Compound  Space group  Method  Result
tetragonal Ta4NiSi  I422, tetragonal  r2SCAN  elastic stiffness C11 386 GPa; elastic stiffness C12 169 GPa; elastic stiffness C13 138 GPa; elastic stiffness C33 429 GPa; elastic stiffness C44 136 GPa; elastic stiffness C66 142 GPa
monoclinic La3Cu2Al4  C2/m, monoclinic  r2SCAN  elastic stiffness C11 86.9 GPa; elastic stiffness C12 49.1 GPa; elastic stiffness C13 46.4 GPa; elastic stiffness C22 124 GPa; elastic stiffness C23 28.9 GPa; elastic stiffness C33 99.0 GPa
Ca2Co2Si2C  C2/m  r2SCAN  elastic stiffness C11 153 GPa; elastic stiffness C12 58.9 GPa; elastic stiffness C13 51.8 GPa; elastic stiffness C22 194 GPa; elastic stiffness C23 36.7 GPa; elastic stiffness C33 188 GPa
orthorhombic ScHfGe4  Amm2, orthorhombic  r2SCAN  elastic stiffness C11 220 GPa; elastic stiffness C12 73.5 GPa; elastic stiffness C13 59.7 GPa; elastic stiffness C22 191 GPa; elastic stiffness C23 59.2 GPa; elastic stiffness C33 136 GPa
BaZnGaF7  P21/c  r2SCAN  elastic stiffness C11 91.6 GPa; elastic stiffness C12 46.0 GPa; elastic stiffness C13 52.2 GPa; elastic stiffness C22 142 GPa; elastic stiffness C23 48.1 GPa; elastic stiffness C33 96.1 GPa
orthorhombic Ta4NbMo3  Pmmm, orthorhombic  r2SCAN  elastic stiffness C44 82.0 GPa; elastic stiffness C55 50.8 GPa; elastic stiffness C66 38.8 GPa
Ba2AgZn  Amm2  r2SCAN  elastic stiffness C44 10.0 GPa; elastic stiffness C55 10.1 GPa; elastic stiffness C66 7.2 GPa
trigonal Ti2Fe4Ga3  P-3m1, trigonal  r2SCAN  elastic stiffness C11 238 GPa; elastic stiffness C12 79.0 GPa; elastic stiffness C13 46.5 GPa; elastic stiffness C33 296 GPa; elastic stiffness C44 38.1 GPa; elastic stiffness C14 27.9 GPa
orthorhombic La4Co3O10  Fmm2, orthorhombic  r2SCAN+U  elastic stiffness C11 294 GPa; elastic stiffness C12 114 GPa; elastic stiffness C13 122 GPa; elastic stiffness C22 275 GPa; elastic stiffness C23 122 GPa; elastic stiffness C33 285 GPa
orthorhombic Zr2Zn3In3  Pmmm, orthorhombic  r2SCAN  elastic stiffness C44 66.1 GPa; elastic stiffness C55 65.5 GPa; elastic stiffness C66 69.0 GPa
orthorhombic TiNbAuAl  Pmmm, orthorhombic  r2SCAN  elastic stiffness C44 101 GPa; elastic stiffness C55 110 GPa; elastic stiffness C66 55.7 GPa
hexagonal PbTaSe2  P-6m2, hexagonal  r2SCAN  elastic stiffness C11 136 GPa; elastic stiffness C12 41.9 GPa; elastic stiffness C13 20.4 GPa; elastic stiffness C33 152 GPa; elastic stiffness C44 6.2 GPa
cubic Cr4RuPt  F-43m, cubic  r2SCAN  elastic stiffness C11 438 GPa; elastic stiffness C12 204 GPa; elastic stiffness C44 151 GPa
triclinic RbC2N7O6  P-1, triclinic  r2SCAN  elastic stiffness C11 14.8 GPa; elastic stiffness C12 7.0 GPa; elastic stiffness C13 7.0 GPa; elastic stiffness C22 20.3 GPa; elastic stiffness C23 7.2 GPa; elastic stiffness C33 21.6 GPa
monoclinic Ge2SiAs3  C2/m, monoclinic  r2SCAN+rVV10  elastic stiffness C11 40.1 GPa; elastic stiffness C12 28.2 GPa; elastic stiffness C13 18.1 GPa; elastic stiffness C22 141 GPa; elastic stiffness C23 12.8 GPa; elastic stiffness C33 98.0 GPa
monoclinic KCuCrF6  P21/c, monoclinic  r2SCAN+U  elastic stiffness C11 120 GPa; elastic stiffness C12 28.5 GPa; elastic stiffness C13 22.7 GPa; elastic stiffness C22 77.9 GPa; elastic stiffness C23 26.2 GPa; elastic stiffness C33 91.9 GPa
monoclinic K3La(AsO4)2  P21, monoclinic  r2SCAN  elastic stiffness C11 73.3 GPa; elastic stiffness C12 25.2 GPa; elastic stiffness C13 30.1 GPa; elastic stiffness C22 90.8 GPa; elastic stiffness C23 34.4 GPa; elastic stiffness C33 114 GPa
tetragonal AgTeSe2  P4/mmm, tetragonal  r2SCAN+rVV10  elastic stiffness C11 95.2 GPa; elastic stiffness C12 79.4 GPa; elastic stiffness C13 42.1 GPa; elastic stiffness C33 134 GPa; elastic stiffness C44 15.4 GPa; elastic stiffness C66 38.0 GPa
orthorhombic Zr3NiIr2InGa2  Amm2, orthorhombic  r2SCAN  elastic stiffness C11 169 GPa; elastic stiffness C12 149 GPa; elastic stiffness C13 140 GPa; elastic stiffness C22 262 GPa; elastic stiffness C23 98.8 GPa; elastic stiffness C33 262 GPa
tetragonal Ti2Nb2Rh  I4/mmm, tetragonal  r2SCAN  elastic stiffness C11 234 GPa; elastic stiffness C12 150 GPa; elastic stiffness C13 127 GPa; elastic stiffness C33 256 GPa; elastic stiffness C44 61.8 GPa; elastic stiffness C66 48.8 GPa
monoclinic Ba3Zn4Sn2  C2/m, monoclinic  r2SCAN  elastic stiffness C11 63.2 GPa; elastic stiffness C12 20.2 GPa; elastic stiffness C13 23.3 GPa; elastic stiffness C22 76.0 GPa; elastic stiffness C23 21.7 GPa; elastic stiffness C33 64.5 GPa
monoclinic Y6BS5  C2/m, monoclinic  r2SCAN  elastic stiffness C11 169 GPa; elastic stiffness C12 46.3 GPa; elastic stiffness C13 62.1 GPa; elastic stiffness C22 169 GPa; elastic stiffness C23 61.5 GPa; elastic stiffness C33 151 GPa
monoclinic Cs2Mo3O10  C2/c, monoclinic  r2SCAN  elastic stiffness C46 -1.9 GPa
triclinic C5H15NO7P2  P-1, triclinic  r2SCAN+rVV10  elastic stiffness C11 29.2 GPa; elastic stiffness C12 9.6 GPa; elastic stiffness C13 17.5 GPa; elastic stiffness C22 44.6 GPa; elastic stiffness C23 17.0 GPa; elastic stiffness C33 38.4 GPa